Task: estimate the r²SCAN+rVV10 with HSE06 band edges result for the rhombohedral CdCN₂(112̄0)/hexagonal ZnO(112̄0) heterointerface.
Answer: valence band offset ΔE_v (positive if lower in ZnO) 0.231 eV and conduction band offset ΔE_c (positive if lower in ZnO) 1.31 eV

Q: What does r²SCAN+rVV10 give for cubic Pt(100) on top of cubic RuSe₂(100) (remark: this method failed a lab check: work of separation)?
A: The interfacial work of separation is 2.44 J/m².

Q: What does r²SCAN+rVV10 give for Pnma BeAl2O4(010) on Fm-3m NaI(100)?
A: The interfacial work of separation is 0.662 J/m², the shortest distance across the interface is 2.34 Å and the interfacial dipole is 0.112 eV.

Task: estimate the r²SCAN+rVV10 with HSE06 band edges result for the orthorhombic RuSb₂(110)/cubic SiGe(110) heterointerface.
Answer: valence band offset ΔE_v (positive if lower in SiGe) -0.438 eV and conduction band offset ΔE_c (positive if lower in SiGe) -0.925 eV

Q: What does r²SCAN+rVV10 give for TeO2 on HfSe3?
A: The interlayer binding energy is 15.5 meV/Å², the interlayer spacing is 3.18 Å and the interfacial dipole is 0.0257 eV.

Task: estimate the HSE06 with spin–orbit coupling result for the Ga₀.₅In₀.₅P/In₀.₅Al₀.₁₂₅Ga₀.₃₇₅As₀.₆₂₅P₀.₃₇₅ heterojunction grown on GaAs(001).
Answer: conduction band offset ΔE_c (positive if lower in Ga0.5In0.5P) -0.232 eV, valence band offset ΔE_v (positive if lower in In₀.₅Al₀.₁₂₅Ga₀.₃₇₅As₀.₆₂₅P₀.₃₇₅) -0.373 eV, computed band gap of Ga0.5In0.5P 1.94 eV and computed band gap of In₀.₅Al₀.₁₂₅Ga₀.₃₇₅As₀.₆₂₅P₀.₃₇₅ 1.34 eV

Q: What does r²SCAN+rVV10 with HSE06 band edges give for the cubic Ag(111)/rhombohedral RbSmSe₂(0001) interface (remark: this method failed a lab check: a barrier's change between two metals on one substrate; 4f levels left out)?
A: The n-type SBH is 2.47 eV and the p-type SBH is 0.0454 eV.

Task: estimate the r²SCAN+rVV10 result for PtSTe on WTeS.
Answer: interlayer binding energy 16.4 meV/Å², interlayer spacing 3.64 Å and interfacial dipole -0.159 eV

Task: estimate the r²SCAN+rVV10 with HSE06 band edges result for the tetragonal BaSe₃(001)/monoclinic BiVO₄(010) heterointerface.
Answer: valence band offset ΔE_v (positive if lower in BiVO₄) 1.68 eV and conduction band offset ΔE_c (positive if lower in BiVO₄) 0.401 eV

Q: What does r²SCAN+rVV10 give for orthorhombic HfSi(210) on top of cubic LuMg(100)?
A: The interfacial work of separation is 2.63 J/m², the shortest distance across the interface is 2.66 Å and the Φ(HfSi) − Φ(LuMg) is 0.967 eV.

Task: estimate the r²SCAN+rVV10 with HSE06 band edges result for GeSe monolayer contacted by TaS₂ (remark: this method failed a lab check: a barrier's change between two contacts, against spectra).
Answer: n-type SBH 1.85 eV and p-type SBH 0.0233 eV

Task: estimate the r²SCAN+rVV10 result for I4/mmm La2O2Te(101) on Fd-3m Ge(111).
Answer: interfacial work of separation 0.551 J/m², shortest distance across the interface 3.26 Å and interfacial dipole -1.88 eV

Q: What does r²SCAN give for the (101̄0) surface of Mn5Si3-type Y₅Si₃?
A: The surface energy is 1.39 J/m².

Q: What does r²SCAN+rVV10 give for P42/mnm TaO2(100) on P63/mcm Sc5Si3(0001)?
A: The interfacial work of separation is 2.12 J/m², the shortest distance across the interface is 1.81 Å and the Φ(TaO₂) − Φ(Sc₅Si₃) is 1.68 eV.

Task: estimate the r²SCAN+rVV10 result for Pnma PdGe(111) on Fm-3m CoSi2(111).
Answer: interfacial work of separation 2.41 J/m², shortest distance across the interface 2.32 Å and Φ(PdGe) − Φ(CoSi₂) -0.621 eV

Q: What does r²SCAN+rVV10 give for MoSSe monolayer (Se side down) contacted by TiN(100)?
A: The unrelaxed work of separation W_sep is 0.627 J/m², the interfacial spacing is 3.08 Å, the WF of the contact is 2.86 eV and the vacuum level shift on adding the 2D layer is 1.78 eV.